DFT results

RuCo2Ni3Si3 (Amm2) by DFT (PBEsol) -> density 7.914 g/cc, average nearest-neighbor distance ⟨dNN⟩ 2.248 Å, length of lattice vector a 3.534 Å, b-axis lattice constant 9.883 Å, c 5.758 Å, ⟨dNN⟩ (Co site, 15-fold coordination) 2.684 Å
AuCoTi₂P₂ (Pmn2₁) by DFT (PBE) -> density 8.033 g/cc, average nearest-neighbor distance ⟨dNN⟩ 2.425 Å, length of lattice vector a 3.480 Å, b-axis lattice constant 6.715 Å, c 7.318 Å, mean distance between the Ti site and its first-shell neighbors 2.894 Å
BeSiCO (Pmm2) by DFT (PBEsol) -> density 3.026 g/cc, average nearest-neighbor distance ⟨dNN⟩ 1.777 Å
NbZr₂HfO₈ (P4̄m2) by DFT (PBEsol) -> density 7.446 g/cc, average nearest-neighbor distance ⟨dNN⟩ 2.062 Å, length of lattice vector a 3.564 Å, c 10.21 Å, ⟨dNN⟩ (Nb site, 4-fold coordination) 2.041 Å
ordered ZrGe₀.₅Si₀.₅O₄ (I4̄m2) by DFT (PBE) -> density 4.883 g/cc, average nearest-neighbor distance ⟨dNN⟩ 1.777 Å, length of lattice vector a 6.730 Å, c 6.174 Å, ⟨dNN⟩ (Ge site, 4-fold coordination) 1.755 Å
TaSi₄Ge₅ (Cm) by DFT (PBEsol) -> density 4.923 g/cc, average nearest-neighbor distance ⟨dNN⟩ 2.403 Å, length of lattice vector a 20.93 Å, b-axis lattice constant 3.878 Å, c 5.666 Å, interaxial angle β in the conventional cell 105.6 °
Sn₆SSe₅ (P2/m) by DFT (PBE) -> density 5.761 g/cc, average nearest-neighbor distance ⟨dNN⟩ 2.996 Å, length of lattice vector a 7.379 Å, b-axis lattice constant 4.264 Å, c 10.44 Å, interaxial angle β in the conventional cell 90.01 °
A15 PbV₃ (Pm3̄n) by DFT (r2SCAN) -> density 9.585 g/cc, average nearest-neighbor distance ⟨dNN⟩ 2.572 Å, length of lattice vector a 4.997 Å, ⟨dNN⟩ (Pb site, 12-fold coordination) 2.793 Å [measured: a = 4.937 Å (A15)]